Simulation summary

r²SCAN+rVV10 predicts that one Kr atom in sp²-hybridized amorphous BN (at the barrier top in a single cell's bottleneck, within a ring of 7 B and 7 N, centred 0.92 Å from the nearest atom of the undeformed glass, tightest contact 1.93 Å between Kr and B) (remark: the glass is a bond-switching model; bonds of the glass change) has a harmonic wavenumber ν̃ of the highest-frequency guest mode in a rigid glass matrix of 310 cm⁻¹ and a 2nd highest harmonic eigenfrequency of the guest with the glass immobilised of 180 cm⁻¹.